Simulation summary

- B1 Co1 Re1(112) surface [No. 62]: r²SCAN adsorption energy of the undissociated H2O molecule with the r²SCAN meta-GGA -0.90 eV